Formula & Symmetry & Case & Method & Remark & Cleavage energy [J/m²] \\
\hline
ZrWMoS$_{6}$ & Cm & isolated sheet, 2-layer stack & rVV10 & - & 0.5 \\
Sc$_{2}$STe$_{2}$ & Cm & isolated sheet, 1 layer thick & r2SCAN+D3(BJ) & - & 0.3 \\
NaOsOCl4 & C2/m & sheet, 2 layers & rev-vdW-DF2 & doubtful & 0.2 \\
Sn$_{3}$TeSe$_{8}$ & R$\bar{3}$m & isolated sheet, 2-layer stack & rVV10 & - & 0.4 \\